{"compound": "Al₃Ga₃Ti₈", "space_group": "C2/m, monoclinic", "method": "r²SCAN", "mean density of states in a window of roughly ±0.4 eV centred on EF [states/eV per atom]": 0.550, "mixing enthalpy with respect to P6/mmm Ti₄Al₃ and P6/mmm Ti₄Ga₃ [meV/atom]": -11.06}
{"compound": "N₅Zr₆ (110) surface", "space_group": "C2/m, monoclinic", "system": "film thickness 4.6 Å", "method": "GGA-PBEsol", "mean density of states in a window of roughly ±0.2 eV centred on EF [states/eV per atom]": 0.701}
{"compound": "Cr₃Nb₂Si", "space_group": "R-3m, rhombohedral", "system": "Cr_{Si}[0] defect, 24-atom cell, chemical potentials of the pure elements", "method": "PET-OMat-S (machine-learned potential)", "E_f [eV]": 1.76}
{"compound": "Cu₃In₂Pd₄", "space_group": "C2/m, monoclinic", "method": "mBEEF", "mean density of states in a window of roughly ±0.4 eV centred on EF [states/eV per atom]": 0.353}
{"compound": "Ir4Ni5", "space_group": "I4/mmm", "method": "PET-OMat-S (machine-learned potential)", "compression modulus [GPa]": 255}
{"compound": "Mg₂SiSnSr (100) surface", "space_group": "I4mm, tetragonal", "system": "film thickness 4.6 Å", "method": "r²SCAN", "mean density of states in a window of roughly ±0.2 eV centred on EF [states/eV per atom]": 0.326}
{"compound": "Ru2RhNi2Al5", "space_group": "P4mm", "method": "TM", "remark": "doubtful: it includes the strain energy of another functional's geometry", "formation energy per atom [eV per atom]": -0.74}
{"compound": "SrCr2P2", "space_group": "I4/mmm", "system": "La substituting for Sr, 1 in 5", "method": "SevenNet-0 (machine-learned potential)", "ΔE_sub [eV]": -0.53}
{"compound": "Sc₂Zn₂Zr₃ (11-20) surface", "space_group": "R3m, rhombohedral", "system": "film thickness 4.8 Å", "method": "HSE03", "WF [eV]": 3.62}
{"compound": "Bi₂BrIO₂", "system": "I_{Br}[0] defect in a sheet, 24-atom cell, chemical potentials of the pure elements", "method": "GGA-PBEsol", "E_f [eV]": 0.37}
{"compound": "InY₂Zn₂", "space_group": "P4/mbm, tetragonal", "method": "MS-PBEl", "mean density of states in a window of roughly ±0.4 eV centred on EF [states/eV per atom]": 0.710}
{"compound": "Hg₆SSe₅", "space_group": "C2, monoclinic", "method": "r2SCAN+D3(BJ)", "lattice constant a [Å]": 7.440, "lattice constant b [Å]": 4.308, "unit cell dimension c [Å]": 19.54}
{"compound": "Ba₃O₉W₂", "space_group": "R-3c, rhombohedral", "system": "Ce_{W} defect, substituted fraction x = 1/4", "method": "GGA-PBEsol", "lattice constant a [Å]": 10.24, "unit cell dimension c [Å]": 13.71, "mean dopant–neighbour distance over the 3 closest atoms [Å]": 2.056, "relative change in mean atomic volume [%]": 2.323}
{"compound": "Bi3InTe6", "space_group": "Cmc21", "system": "neutral Bi vacancy (site 1 of 2), 40-atom cell, from the pure elements", "method": "HSE", "remark": "doubtful: it includes the strain energy of another functional's geometry", "E_f [eV]": 1.40}
{"compound": "L21 Au₂InZr", "system": "Pt_{Au} defect, substituted fraction x = 1/16", "method": "r²SCAN", "mean density of states in a window of roughly ±0.4 eV centred on EF [states/eV per atom]": 0.300}
{"compound": "AuTa₅ (100) surface", "space_group": "Cmmm, orthorhombic", "system": "film thickness 6.9 Å", "method": "r²SCAN", "WF [eV]": 4.21}